Relaxed structures from a DFT study of Sn at the coincidence interface of Ru(0001) with two sheets of graphene

They can include metastable forms and reference structures, such as a clean host or a free molecule. Learned potentials proposed many of the starting structures, and made any amorphous part.

A periodic cell (Ru95Sn), relaxed in r2SCAN+rVV10:
96
Lattice="10.7872 0 0 -5.3936 9.342 0 0 0 12.7525" pbc="T T T"
Ru 5.392 1.549 1.061
Sn -0.001 1.556 1.061
Ru 2.754 1.565 1.062
Ru 8.03 1.565 1.061
Ru -1.387 3.937 1.061
Ru 1.384 3.938 1.062
Ru 4.04 3.889 1.061
Ru 6.744 3.89 1.061
Ru -2.692 6.231 1.061
Ru -0.001 6.219 1.061
Ru 2.688 6.231 1.062
Ru 5.392 6.233 1.061
Ru -4.026 8.509 1.062
Ru 4.022 8.508 1.061
Ru -1.357 8.567 1.061
Ru 1.354 8.566 1.061
Ru 4.047 0.78 3.196
Ru 6.737 0.78 3.196
Ru 2.694 3.115 3.19
Ru 5.391 3.114 3.189
Ru 8.088 3.114 3.19
Ru 4.043 5.45 3.189
Ru -1.354 5.451 3.196
Ru 1.349 5.451 3.196
Ru 6.74 5.45 3.189
Ru -2.699 7.782 3.196
Ru -0.003 7.785 3.186
Ru 2.695 7.782 3.196
Ru 5.391 7.785 3.191
Ru 1.376 0.762 3.253
Ru 9.407 0.762 3.252
Ru -0.002 3.147 3.251
Ru -0.002 1.556 5.313
Ru 2.706 1.561 5.326
Ru 5.392 1.558 5.316
Ru 8.077 1.56 5.326
Ru -1.36 3.898 5.324
Ru 1.355 3.899 5.326
Ru 4.041 3.89 5.311
Ru 6.742 3.89 5.31
Ru -2.7 6.227 5.316
Ru -0.002 6.229 5.311
Ru 2.695 6.227 5.315
Ru 5.392 6.229 5.311
Ru -4.045 8.55 5.326
Ru -1.349 8.562 5.311
Ru 1.344 8.562 5.311
Ru 4.042 8.551 5.325
Ru 1.346 0.778 7.438
Ru 4.048 0.777 7.438
Ru 6.735 0.777 7.438
Ru 9.436 0.778 7.437
Ru -0.002 3.114 7.438
Ru 2.695 3.115 7.437
Ru 5.392 3.116 7.437
Ru 8.086 3.115 7.437
Ru 4.045 5.449 7.438
Ru 6.739 5.448 7.437
Ru -1.352 5.453 7.437
Ru 1.348 5.453 7.438
Ru -2.696 7.782 7.438
Ru -0.003 7.785 7.438
Ru 2.691 7.782 7.437
Ru 5.391 7.782 7.438
Ru 2.706 1.56 9.549
Ru 8.078 1.561 9.55
Ru -1.36 3.899 9.55
Ru -4.046 8.55 9.55
Ru 4.042 8.551 9.55
Ru -0.002 1.556 9.562
Ru 5.391 1.558 9.559
Ru 1.356 3.899 9.55
Ru 4.042 3.89 9.564
Ru 6.742 3.89 9.565
Ru -2.7 6.227 9.559
Ru -0.002 6.229 9.564
Ru 2.696 6.227 9.559
Ru 5.392 6.229 9.564
Ru -1.348 8.562 9.564
Ru 1.345 8.562 9.564
Ru 1.376 0.762 11.622
Ru 9.407 0.761 11.623
Ru -0.003 3.147 11.623
Ru 4.046 0.78 11.678
Ru 6.737 0.78 11.678
Ru 2.694 3.114 11.684
Ru 5.391 3.114 11.686
Ru 8.088 3.114 11.685
Ru 4.043 5.45 11.685
Ru -1.353 5.451 11.679
Ru 1.35 5.45 11.679
Ru 6.74 5.45 11.686
Ru -2.699 7.782 11.679
Ru -0.002 7.785 11.689
Ru 2.695 7.781 11.679
Ru 5.391 7.784 11.684

A periodic cell (Ru96Sn), relaxed in r2SCAN+rVV10:
97
Lattice="10.7872 0 0 -5.3936 9.342 0 0 0 12.7525" pbc="T T T"
Ru 6.645 3.844 1.049
Ru -0.082 1.502 1.06
Ru 2.628 1.509 1.069
Ru 5.306 1.521 1.056
Ru 8.029 1.531 1.08
Ru 1.254 3.812 1.123
Ru 3.962 3.832 1.063
Ru -1.435 3.861 1.065
Ru -2.799 6.163 1.066
Ru -0.086 6.191 1.059
Ru 2.619 6.182 1.074
Ru 5.32 6.185 1.058
Ru -4.162 8.516 1.077
Ru 1.367 8.541 1.126
Ru 3.979 8.516 1.103
Ru -1.684 8.499 1.541
Ru 1.252 0.73 3.204
Ru 6.649 0.741 3.188
Ru 9.353 0.735 3.183
Ru -0.104 3.057 3.178
Ru 2.604 3.062 3.193
Ru 5.299 3.063 3.184
Ru 7.995 3.078 3.176
Ru -1.446 5.401 3.179
Ru 1.246 5.411 3.183
Ru 3.953 5.395 3.168
Ru 6.637 5.377 3.193
Ru -0.047 7.717 3.237
Ru 2.606 7.728 3.206
Ru 5.285 7.735 3.208
Ru 3.949 0.824 3.275
Ru -2.934 7.638 3.345
Ru -0.101 1.506 5.309
Ru 2.59 1.519 5.326
Ru 5.293 1.534 5.305
Ru 8.016 1.526 5.279
Ru -1.445 3.835 5.294
Ru 1.249 3.844 5.294
Ru 6.642 3.845 5.305
Ru 3.951 3.854 5.295
Ru -2.807 6.148 5.337
Ru -0.096 6.155 5.291
Ru 2.603 6.162 5.279
Ru 5.288 6.174 5.31
Ru -4.171 8.528 5.342
Ru -1.465 8.521 5.297
Ru 1.26 8.523 5.317
Ru 3.96 8.527 5.292
Ru 6.647 0.809 7.31
Ru -0.133 7.724 7.35
Ru 2.655 7.707 7.342
Ru 1.236 0.728 7.417
Ru 3.957 0.728 7.424
Ru 9.341 0.736 7.426
Ru -0.098 3.063 7.412
Ru 2.604 3.089 7.407
Ru 5.295 3.1 7.414
Ru 8 3.072 7.406
Ru -1.493 5.372 7.354
Ru 1.283 5.388 7.391
Ru 3.938 5.413 7.421
Ru 6.633 5.408 7.434
Ru -2.783 7.746 7.438
Ru 5.299 7.736 7.43
Ru -0.159 6.02 9.342
Sn 1.346 8.657 9.389
Ru -0.093 1.508 9.545
Ru 2.555 1.542 9.452
Ru 5.308 1.608 9.488
Ru 8.055 1.594 9.544
Ru 1.261 3.845 9.522
Ru -1.447 3.853 9.537
Ru 3.952 3.884 9.548
Ru 6.67 3.862 9.544
Ru -2.772 6.187 9.545
Ru 2.617 6.135 9.578
Ru 5.29 6.19 9.561
Ru -4.122 8.521 9.551
Ru -1.451 8.533 9.581
Ru 4.04 8.538 9.554
Ru 0.51 7.226 11.239
Ru 3.876 1.084 11.448
Ru 1.29 0.741 11.68
Ru 9.351 0.732 11.693
Ru 6.736 0.792 11.715
Ru -0.07 3.061 11.687
Ru 2.572 3.097 11.698
Ru 5.337 3.116 11.672
Ru 8.019 3.085 11.693
Ru -1.437 5.408 11.686
Ru 3.982 5.404 11.704
Ru 6.682 5.42 11.681
Ru -2.862 7.685 11.652
Ru 5.351 7.764 11.696
Ru 1.308 5.167 11.792
Ru 2.791 7.786 11.751
Ru -0.667 8.616 12.382

A periodic cell (Ru96), relaxed in r2SCAN+rVV10:
96
Lattice="10.7872 0 0 -5.3936 9.342 0 0 0 12.7525" pbc="T T T"
Ru -0.105 1.51 1.082
Ru 2.592 1.51 1.082
Ru 5.288 1.51 1.082
Ru 7.985 1.51 1.082
Ru -1.454 3.845 1.082
Ru 1.243 3.845 1.082
Ru 3.94 3.845 1.082
Ru 6.637 3.845 1.082
Ru -2.802 6.181 1.082
Ru -0.105 6.181 1.082
Ru 2.592 6.181 1.082
Ru 5.288 6.181 1.082
Ru -4.15 8.516 1.082
Ru -1.454 8.516 1.082
Ru 1.243 8.516 1.082
Ru 3.94 8.516 1.082
Ru 1.243 0.732 3.207
Ru 3.94 0.732 3.207
Ru 6.636 0.732 3.207
Ru 9.333 0.732 3.207
Ru -0.105 3.067 3.207
Ru 2.591 3.067 3.207
Ru 5.288 3.067 3.207
Ru 7.985 3.067 3.207
Ru -1.454 5.403 3.207
Ru 1.243 5.403 3.207
Ru 3.94 5.403 3.207
Ru 6.637 5.403 3.207
Ru -2.802 7.739 3.207
Ru -0.106 7.739 3.207
Ru 2.591 7.739 3.207
Ru 5.288 7.739 3.207
Ru -0.105 1.51 5.333
Ru 2.592 1.51 5.333
Ru 5.288 1.51 5.333
Ru 7.985 1.51 5.333
Ru -1.454 3.845 5.333
Ru 1.243 3.845 5.333
Ru 3.94 3.845 5.333
Ru 6.637 3.845 5.333
Ru -2.802 6.181 5.333
Ru -0.105 6.181 5.333
Ru 2.591 6.181 5.333
Ru 5.288 6.181 5.333
Ru -4.15 8.516 5.333
Ru -1.454 8.516 5.333
Ru 1.243 8.516 5.333
Ru 3.94 8.516 5.333
Ru 1.243 0.732 7.458
Ru 3.94 0.732 7.458
Ru 6.636 0.732 7.458
Ru 9.333 0.732 7.458
Ru -0.105 3.067 7.458
Ru 2.591 3.067 7.458
Ru 5.288 3.067 7.458
Ru 7.985 3.067 7.458
Ru -1.454 5.403 7.458
Ru 1.243 5.403 7.458
Ru 3.94 5.403 7.458
Ru 6.637 5.403 7.458
Ru -2.802 7.739 7.458
Ru -0.105 7.739 7.458
Ru 2.591 7.739 7.458
Ru 5.288 7.739 7.458
Ru -0.105 1.51 9.584
Ru 2.592 1.51 9.584
Ru 5.288 1.51 9.584
Ru 7.985 1.51 9.584
Ru -1.454 3.845 9.584
Ru 1.243 3.845 9.584
Ru 3.94 3.845 9.584
Ru 6.637 3.845 9.584
Ru -2.802 6.181 9.584
Ru -0.105 6.181 9.584
Ru 2.591 6.181 9.584
Ru 5.288 6.181 9.584
Ru -4.15 8.516 9.584
Ru -1.454 8.516 9.584
Ru 1.243 8.516 9.584
Ru 3.94 8.516 9.584
Ru 1.243 0.732 11.709
Ru 3.94 0.732 11.709
Ru 6.636 0.732 11.709
Ru 9.333 0.732 11.709
Ru -0.105 3.068 11.709
Ru 2.591 3.067 11.709
Ru 5.288 3.067 11.709
Ru 7.985 3.067 11.709
Ru -1.454 5.403 11.709
Ru 1.243 5.403 11.709
Ru 3.94 5.403 11.709
Ru 6.637 5.403 11.709
Ru -2.802 7.739 11.709
Ru -0.106 7.739 11.709
Ru 2.591 7.739 11.709
Ru 5.288 7.739 11.709

A periodic cell (C64Ru90Sn), relaxed in r2SCAN+rVV10 with the first 45 atoms held:
155
Lattice="9.4387 2.3355 0 -6.7419 7.0064 0 -5.3935 1.557 21.6788" pbc="T T T"
C 0.652 2.34 15.32
C -6.762 7.011 15.32
C -4.403 7.597 15.32
C -5.752 7.985 15.275
C -1.706 1.754 15.358
C -3.054 2.145 15.386
C -0.696 2.728 15.373
C 3.01 2.925 15.358
C 1.661 3.314 15.373
C -3.391 3.509 15.397
C 5.372 3.507 15.397
C -4.739 3.899 15.386
C 4.023 3.898 15.386
C -5.076 5.262 15.358
C 3.686 5.261 15.397
C -6.424 5.65 15.373
C -4.065 6.236 15.373
C -8.11 7.398 15.373
C -3.393 8.57 15.373
C -1.033 4.089 15.487
C -2.381 4.481 15.474
C 1.326 4.673 15.488
C 2.339 5.649 15.474
C -2.72 5.847 15.488
C 2.005 7.013 15.487
C -2.046 8.182 15.487
C 0.319 8.764 15.488
C -1.033 9.153 15.474
C -0.021 5.062 15.56
C -0.358 6.428 15.624
C -1.71 6.819 15.56
C 0.657 7.403 15.56
Ru -3.054 1.765 18.671
Ru -7.096 4.091 18.667
Ru -4.411 4.089 18.671
Ru -1.71 4.089 18.667
Ru 1.001 4.087 18.668
Ru 3.694 4.088 18.671
Ru -8.449 6.44 18.668
Ru -5.756 6.429 18.675
Ru -3.065 6.421 18.668
Ru -0.358 6.428 18.653
Ru -7.097 8.766 18.675
Ru -4.402 8.759 18.675
Ru -1.707 8.768 18.667
Ru -0.357 0.205 1.159
Ru -1.705 2.543 1.155
Ru 0.993 2.544 1.158
Ru 3.692 2.544 1.162
Ru 6.385 2.543 1.161
Ru -3.051 4.875 1.155
Ru -0.355 4.877 1.178
Ru 2.341 4.877 1.155
Ru 5.039 4.877 1.156
Ru -4.401 7.214 1.159
Ru -1.702 7.213 1.156
Ru 0.992 7.21 1.155
Ru 3.692 7.21 1.158
Ru 0.997 0.986 3.289
Ru -3.05 3.322 3.3
Ru -0.354 3.324 3.291
Ru 2.342 3.325 3.297
Ru 5.04 3.323 3.293
Ru 7.733 3.32 3.287
Ru -4.4 5.657 3.283
Ru -1.701 5.658 3.29
Ru 0.995 5.658 3.292
Ru 3.696 5.655 3.287
Ru -3.052 7.998 3.287
Ru -0.354 7.992 3.298
Ru 2.345 7.995 3.285
Ru -1.711 2.542 5.411
Ru 1.011 2.543 5.412
Ru 6.39 2.537 5.433
Ru 3.68 2.554 5.434
Ru -3.064 4.871 5.409
Ru -0.35 4.882 5.437
Ru 2.36 4.87 5.413
Ru 5.05 4.885 5.433
Ru -7.096 7.22 5.416
Ru -4.396 7.213 5.416
Ru -1.701 7.231 5.408
Ru 0.995 7.232 5.407
Ru 3.692 7.212 5.419
Ru -1.703 0.988 7.546
Ru -0.352 3.301 7.497
Ru -4.403 5.66 7.546
Ru -1.729 5.674 7.495
Ru 1.031 5.674 7.499
Ru 3.696 5.663 7.55
Ru -5.744 7.996 7.532
Ru -3.048 8.005 7.54
Ru 2.354 7.995 7.537
Ru -3.025 3.33 7.566
Ru 2.326 3.331 7.58
Ru 5.039 3.316 7.552
Ru -0.352 7.982 7.573
Ru -1.727 2.494 9.635
Ru 3.703 2.532 9.635
Ru -5.721 4.859 9.628
Ru -3.105 4.884 9.622
Ru 5.05 4.897 9.574
Ru -7.107 7.191 9.578
Ru -4.378 7.251 9.58
Ru -1.725 7.268 9.598
Ru 1.031 7.256 9.601
Ru -0.325 9.553 9.611
Ru 0.999 2.504 9.658
Sn -0.355 4.9 9.712
Ru 2.405 4.859 9.652
C -4.506 2.502 11.807
C 5.268 3.454 11.84
C -5.524 6.575 11.792
C -6.897 6.964 11.816
C -4.487 7.535 11.816
C -1.812 1.736 11.936
C 2.903 2.888 11.886
C -5.186 5.207 11.864
C 3.557 5.222 11.93
C -9.569 7.723 11.9
C -7.209 8.347 11.895
C -4.856 8.923 11.864
C -2.49 9.475 11.897
C 0.546 2.331 11.998
C -3.483 3.475 12.034
C -6.221 4.253 11.994
C 2.538 4.266 12.019
C -3.809 4.831 12.043
C -7.901 5.988 12.147
C -2.136 3.088 12.179
C -3.149 7.147 12.162
C -2.144 8.113 12.189
C 0.198 8.709 12.218
C -2.813 5.795 12.33
C 1.872 6.97 12.254
C 0.215 3.662 12.418
C 1.218 4.637 12.428
C -0.806 7.743 12.429
C -1.135 4.042 12.504
C 0.887 5.998 12.549
C -1.482 5.407 12.602
C -0.467 6.388 12.641
Ru -4.402 2.537 20.715
Ru -1.707 2.542 20.712
Ru -5.752 4.875 20.707
Ru -3.054 4.872 20.71
Ru -0.356 4.875 20.703
Ru 2.341 4.872 20.709
Ru -9.797 7.21 20.71
Ru -7.098 7.207 20.706
Ru -4.404 7.205 20.705
Ru -1.703 7.208 20.704
Ru 0.989 7.208 20.706
Ru -5.749 9.547 20.711
Ru -3.05 9.543 20.712

A periodic cell (C64Ru90Sn), relaxed in r2SCAN+rVV10 with the first 45 atoms held:
155
Lattice="9.4387 2.3355 0 -6.7419 7.0064 0 -5.3935 1.557 21.6788" pbc="T T T"
C 0.652 2.34 15.32
C -6.762 7.011 15.32
C -4.403 7.597 15.32
C -5.752 7.985 15.275
C -1.706 1.754 15.358
C -3.054 2.145 15.386
C -0.696 2.728 15.373
C 3.01 2.925 15.358
C 1.661 3.314 15.373
C -3.391 3.509 15.397
C 5.372 3.507 15.397
C -4.739 3.899 15.386
C 4.023 3.898 15.386
C -5.076 5.262 15.358
C 3.686 5.261 15.397
C -6.424 5.65 15.373
C -4.065 6.236 15.373
C -8.11 7.398 15.373
C -3.393 8.57 15.373
C -1.033 4.089 15.487
C -2.381 4.481 15.474
C 1.326 4.673 15.488
C 2.339 5.649 15.474
C -2.72 5.847 15.488
C 2.005 7.013 15.487
C -2.046 8.182 15.487
C 0.319 8.764 15.488
C -1.033 9.153 15.474
C -0.021 5.062 15.56
C -0.358 6.428 15.624
C -1.71 6.819 15.56
C 0.657 7.403 15.56
Ru -3.054 1.765 18.671
Ru -7.096 4.091 18.667
Ru -4.411 4.089 18.671
Ru -1.71 4.089 18.667
Ru 1.001 4.087 18.668
Ru 3.694 4.088 18.671
Ru -8.449 6.44 18.668
Ru -5.756 6.429 18.675
Ru -3.065 6.421 18.668
Ru -0.358 6.428 18.653
Ru -7.097 8.766 18.675
Ru -4.402 8.759 18.675
Ru -1.707 8.768 18.667
Ru 5.047 4.873 1.149
Ru -0.347 0.202 1.155
Ru -1.698 2.538 1.151
Ru 1.003 2.538 1.163
Ru 3.698 2.538 1.158
Ru 6.393 2.537 1.155
Ru -3.043 4.871 1.173
Ru -0.349 4.871 1.154
Ru 2.352 4.871 1.155
Ru -4.389 7.207 1.154
Ru -1.696 7.206 1.153
Ru 1.004 7.206 1.155
Ru 3.702 7.205 1.154
Ru 1.009 0.983 3.284
Ru -3.036 3.315 3.288
Ru -0.342 3.315 3.291
Ru 2.358 3.315 3.291
Ru 5.051 3.313 3.283
Ru 7.751 3.312 3.283
Ru -4.382 5.649 3.286
Ru -1.688 5.649 3.288
Ru 1.014 5.648 3.282
Ru 3.708 5.649 3.295
Ru -3.037 7.986 3.297
Ru -0.338 7.988 3.279
Ru 2.356 7.983 3.281
Ru -1.669 2.53 5.402
Ru 1.005 2.54 5.429
Ru 3.712 2.528 5.431
Ru 6.407 2.538 5.414
Ru -3.028 4.868 5.431
Ru -0.317 4.86 5.403
Ru 2.377 4.874 5.427
Ru 5.048 4.862 5.409
Ru -7.072 7.203 5.409
Ru -4.377 7.217 5.403
Ru -1.683 7.225 5.403
Ru 1.015 7.202 5.41
Ru 3.702 7.192 5.407
Ru -1.677 0.971 7.524
Ru -3.026 3.281 7.496
Ru 1.028 5.647 7.542
Ru -4.394 5.66 7.486
Ru -1.642 5.666 7.487
Ru -5.715 7.993 7.527
Ru -0.317 7.984 7.536
Ru 2.371 7.977 7.531
Ru -0.345 3.317 7.56
Ru 2.359 3.308 7.551
Ru 5.068 3.306 7.551
Ru 3.74 5.656 7.568
Ru -3.028 7.971 7.561
Ru -7.046 7.214 9.544
Ru -1.671 2.47 9.62
Ru 1.003 2.523 9.64
Ru 3.757 2.522 9.605
Ru -5.759 4.86 9.638
Ru -0.268 4.864 9.603
Ru 2.363 4.865 9.584
Ru -1.632 7.249 9.587
Ru 1.064 7.171 9.594
Ru -4.392 7.267 9.612
Ru -0.331 9.516 9.613
Ru 5.043 4.843 9.652
Sn -3.002 4.887 9.696
C 1.693 2.199 11.845
C 4.054 2.764 11.848
C 2.708 3.178 11.807
C 2.353 4.561 11.837
C -8.096 6.287 11.825
C -7.061 7.264 11.755
C -3.021 1.047 11.869
C -0.669 1.644 11.861
C 0.347 2.62 11.93
C 5.068 3.777 11.87
C -6.383 4.551 11.93
C 3.388 5.524 11.911
C 1.667 7.259 11.904
C -0.016 9.012 11.898
C -2.008 2.054 11.959
C -4.686 2.807 11.998
C -5.702 6.864 11.972
C -4.686 7.823 11.994
C 1.006 4.945 12.145
C -5.365 5.507 12.137
C 0.001 3.979 12.206
C 0.669 6.301 12.226
C -1.016 8.035 12.216
C -2.355 8.417 12.183
C -3.358 7.447 12.32
C -2.345 3.378 12.382
C -3.691 3.761 12.388
C -0.668 6.687 12.433
C -1.335 4.347 12.499
C -4.038 5.119 12.468
C -1.672 5.712 12.615
C -3.028 6.099 12.569
Ru -4.399 2.537 20.713
Ru -1.702 2.539 20.712
Ru -5.748 4.869 20.71
Ru -3.05 4.869 20.707
Ru -0.353 4.872 20.701
Ru 2.345 4.87 20.708
Ru -9.789 7.206 20.705
Ru -7.099 7.205 20.704
Ru -4.396 7.204 20.709
Ru -1.7 7.205 20.704
Ru 0.994 7.209 20.699
Ru -5.744 9.544 20.709
Ru -3.047 9.541 20.711

A periodic cell (C64Ru90Sn), relaxed in r2SCAN+rVV10 with the first 45 atoms held:
155
Lattice="9.4387 2.3355 0 -6.7419 7.0064 0 -5.3935 1.557 21.6788" pbc="T T T"
C 0.652 2.34 15.32
C -6.762 7.011 15.32
C -4.403 7.597 15.32
C -5.752 7.985 15.275
C -1.706 1.754 15.358
C -3.054 2.145 15.386
C -0.696 2.728 15.373
C 3.01 2.925 15.358
C 1.661 3.314 15.373
C -3.391 3.509 15.397
C 5.372 3.507 15.397
C -4.739 3.899 15.386
C 4.023 3.898 15.386
C -5.076 5.262 15.358
C 3.686 5.261 15.397
C -6.424 5.65 15.373
C -4.065 6.236 15.373
C -8.11 7.398 15.373
C -3.393 8.57 15.373
C -1.033 4.089 15.487
C -2.381 4.481 15.474
C 1.326 4.673 15.488
C 2.339 5.649 15.474
C -2.72 5.847 15.488
C 2.005 7.013 15.487
C -2.046 8.182 15.487
C 0.319 8.764 15.488
C -1.033 9.153 15.474
C -0.021 5.062 15.56
C -0.358 6.428 15.624
C -1.71 6.819 15.56
C 0.657 7.403 15.56
Ru -3.054 1.765 18.671
Ru -7.096 4.091 18.667
Ru -4.411 4.089 18.671
Ru -1.71 4.089 18.667
Ru 1.001 4.087 18.668
Ru 3.694 4.088 18.671
Ru -8.449 6.44 18.668
Ru -5.756 6.429 18.675
Ru -3.065 6.421 18.668
Ru -0.358 6.428 18.653
Ru -7.097 8.766 18.675
Ru -4.402 8.759 18.675
Ru -1.707 8.768 18.667
Ru -3.048 4.867 1.15
Ru 5.044 4.868 1.148
Ru -0.353 0.199 1.153
Ru -1.702 2.534 1.172
Ru 0.994 2.534 1.154
Ru 3.695 2.534 1.155
Ru 6.389 2.536 1.151
Ru -0.354 4.867 1.151
Ru 2.348 4.868 1.152
Ru -4.395 7.205 1.161
Ru -1.702 7.205 1.158
Ru 0.995 7.203 1.155
Ru 3.693 7.205 1.151
Ru 0.998 0.975 3.29
Ru -3.044 3.309 3.283
Ru -0.349 3.309 3.286
Ru 2.352 3.308 3.28
Ru 5.046 3.309 3.293
Ru 7.742 3.31 3.285
Ru -4.394 5.649 3.281
Ru -1.698 5.645 3.293
Ru 1.001 5.647 3.278
Ru 3.695 5.644 3.278
Ru -3.045 7.982 3.288
Ru -0.352 7.979 3.28
Ru 2.349 7.979 3.281
Ru -1.693 2.528 5.427
Ru 1.019 2.518 5.401
Ru 3.711 2.533 5.424
Ru 6.384 2.522 5.405
Ru -3.042 4.877 5.399
Ru -0.347 4.882 5.399
Ru 2.35 4.86 5.407
Ru 5.035 4.852 5.401
Ru -7.074 7.195 5.4
Ru -4.402 7.205 5.426
Ru -1.694 7.193 5.427
Ru 1 7.203 5.41
Ru 3.702 7.196 5.406
Ru -1.694 0.941 7.49
Ru -3.066 3.319 7.482
Ru -0.308 3.321 7.484
Ru 2.356 3.305 7.536
Ru -4.384 5.649 7.525
Ru 1.014 5.641 7.529
Ru 3.699 5.636 7.531
Ru -3.047 7.968 7.542
Ru -0.343 7.972 7.547
Ru 2.353 7.971 7.52
Ru 5.076 3.312 7.558
Ru -1.695 5.628 7.561
Ru -5.755 7.981 7.561
Ru -5.717 4.877 9.55
Ru 1.067 2.507 9.623
Ru 3.701 2.529 9.563
Ru 2.387 4.831 9.595
Ru -3.062 4.919 9.6
Ru -0.307 4.9 9.578
Ru 4.999 4.856 9.619
Ru -7.087 7.136 9.622
Ru -4.398 7.179 9.631
Ru -1.657 7.189 9.604
Ru 0.994 7.165 9.599
Ru -0.37 9.5 9.646
Sn -1.682 2.545 9.687
C -5.765 5.019 11.771
C -6.122 6.405 11.837
C 2.636 6.386 11.804
C -2.742 7.939 11.809
C -3.091 9.323 11.794
C 4.682 3.286 11.922
C 4.354 4.646 11.941
C 2.967 5.021 11.868
C -7.462 6.817 11.943
C 1.272 6.773 11.871
C -3.758 6.958 11.856
C -5.106 7.379 11.874
C -1.399 7.53 11.874
C 0.963 8.151 11.872
C -0.385 8.545 11.89
C 2.288 2.705 12.007
C -4.414 4.624 12.044
C -0.702 9.907 12.037
C 1.951 4.064 12.099
C -3.403 5.586 12.076
C -5.465 8.752 12.067
C -4.078 3.268 12.199
C 0.271 5.801 12.205
C -1.068 6.183 12.224
C 0.615 4.447 12.35
C -2.401 1.52 12.399
C -0.05 2.111 12.417
C -2.072 5.214 12.372
C -7.798 8.145 12.36
C -2.749 2.879 12.496
C -0.383 3.472 12.554
C -1.738 3.859 12.58
Ru -4.4 2.534 20.713
Ru -1.704 2.536 20.708
Ru -5.753 4.865 20.706
Ru -3.052 4.868 20.708
Ru -0.355 4.871 20.703
Ru 2.343 4.872 20.704
Ru -9.796 7.208 20.707
Ru -7.1 7.206 20.709
Ru -4.399 7.203 20.708
Ru -1.703 7.204 20.703
Ru 0.994 7.203 20.698
Ru -5.748 9.541 20.706
Ru -3.05 9.539 20.709

A periodic cell (C64Ru90Sn), relaxed in r2SCAN+rVV10 with the first 45 atoms held:
155
Lattice="9.4387 2.3355 0 -6.7419 7.0064 0 -5.3935 1.557 21.6788" pbc="T T T"
C 0.652 2.34 15.32
C -6.762 7.011 15.32
C -4.403 7.597 15.32
C -5.752 7.985 15.275
C -1.706 1.754 15.358
C -3.054 2.145 15.386
C -0.696 2.728 15.373
C 3.01 2.925 15.358
C 1.661 3.314 15.373
C -3.391 3.509 15.397
C 5.372 3.507 15.397
C -4.739 3.899 15.386
C 4.023 3.898 15.386
C -5.076 5.262 15.358
C 3.686 5.261 15.397
C -6.424 5.65 15.373
C -4.065 6.236 15.373
C -8.11 7.398 15.373
C -3.393 8.57 15.373
C -1.033 4.089 15.487
C -2.381 4.481 15.474
C 1.326 4.673 15.488
C 2.339 5.649 15.474
C -2.72 5.847 15.488
C 2.005 7.013 15.487
C -2.046 8.182 15.487
C 0.319 8.764 15.488
C -1.033 9.153 15.474
C -0.021 5.062 15.56
C -0.358 6.428 15.624
C -1.71 6.819 15.56
C 0.657 7.403 15.56
Ru -3.054 1.765 18.671
Ru -7.096 4.091 18.667
Ru -4.411 4.089 18.671
Ru -1.71 4.089 18.667
Ru 1.001 4.087 18.668
Ru 3.694 4.088 18.671
Ru -8.449 6.44 18.668
Ru -5.756 6.429 18.675
Ru -3.065 6.421 18.668
Ru -0.358 6.428 18.653
Ru -7.097 8.766 18.675
Ru -4.402 8.759 18.675
Ru -1.707 8.768 18.667
Ru 6.384 2.533 1.149
Ru -0.359 0.195 1.174
Ru -1.708 2.53 1.151
Ru 0.987 2.531 1.155
Ru 3.688 2.532 1.152
Ru -3.057 4.866 1.155
Ru -0.36 4.867 1.158
Ru 2.337 4.865 1.151
Ru 5.034 4.868 1.15
Ru -4.405 7.202 1.153
Ru -1.707 7.202 1.159
Ru 0.989 7.204 1.152
Ru 3.686 7.202 1.15
Ru 0.987 0.97 3.285
Ru -3.057 3.309 3.281
Ru -0.361 3.304 3.291
Ru 2.337 3.308 3.281
Ru 5.032 3.307 3.279
Ru 7.73 3.305 3.286
Ru -4.404 5.642 3.292
Ru -1.708 5.64 3.287
Ru 0.986 5.637 3.281
Ru 3.687 5.639 3.276
Ru -3.053 7.975 3.28
Ru -0.358 7.978 3.29
Ru 2.337 7.977 3.285
Ru -1.708 2.542 5.404
Ru 0.982 2.538 5.404
Ru 3.682 2.521 5.407
Ru 6.369 2.515 5.399
Ru -0.362 4.843 5.425
Ru -3.064 4.864 5.424
Ru 2.337 4.861 5.408
Ru 5.036 4.859 5.412
Ru -7.105 7.196 5.428
Ru -4.397 7.187 5.401
Ru -1.701 7.199 5.423
Ru 0.973 7.186 5.399
Ru 3.702 7.184 5.399
Ru -1.74 0.984 7.488
Ru -3.062 3.299 7.538
Ru 2.334 3.298 7.525
Ru 5.031 3.303 7.528
Ru -1.7 5.637 7.544
Ru 0.981 5.628 7.534
Ru 3.685 5.625 7.536
Ru 2.339 7.933 7.481
Ru -5.731 7.98 7.482
Ru -3.053 7.964 7.532
Ru -0.355 3.277 7.571
Ru -4.421 5.649 7.553
Ru -0.347 7.978 7.562
Ru 3.71 2.509 9.559
Ru -1.715 2.578 9.641
Ru -5.729 4.795 9.606
Ru -3.076 4.848 9.565
Ru 2.295 4.844 9.576
Ru -0.354 4.872 9.614
Ru 5.038 4.877 9.615
Ru 0.961 7.141 9.583
Ru -4.338 7.185 9.616
Ru -1.715 7.205 9.6
Ru -0.408 9.538 9.602
Ru 1.019 2.541 9.653
Sn -7.109 7.172 9.684
C 3.794 2.719 11.786
C 3.447 4.103 11.779
C 2.099 4.518 11.828
C -2.972 4.687 11.796
C 4.464 5.08 11.843
C -1.942 5.662 11.836
C -3.629 2.325 11.922
C -2.614 3.301 11.881
C 1.082 3.504 11.87
C -0.266 3.899 11.886
C -0.579 5.275 11.898
C -2.269 7.026 11.89
C -3.657 7.399 11.929
C -3.987 8.76 11.891
C 1.396 2.138 12.004
C -1.277 2.895 11.983
C -5.335 4.122 12.043
C -4.325 5.083 12.029
C 6.158 3.295 12.146
C -1.594 9.338 12.068
C 1.767 5.864 12.179
C 0.426 6.249 12.203
C -4.665 6.441 12.174
C -1.26 7.984 12.166
C 2.771 6.833 12.324
C -0.94 1.563 12.378
C 0.079 7.598 12.386
C -6.338 8.188 12.388
C -5.992 6.828 12.468
C -8.691 7.598 12.461
C -7 5.847 12.563
C 1.084 8.571 12.576
Ru -4.406 2.531 20.709
Ru -1.707 2.535 20.709
Ru -5.754 4.867 20.709
Ru -3.056 4.867 20.707
Ru -0.359 4.871 20.702
Ru 2.342 4.867 20.704
Ru -9.798 7.205 20.71
Ru -7.103 7.204 20.706
Ru -4.404 7.2 20.707
Ru -1.705 7.202 20.703
Ru 0.987 7.204 20.702
Ru -5.751 9.54 20.709
Ru -3.053 9.542 20.706
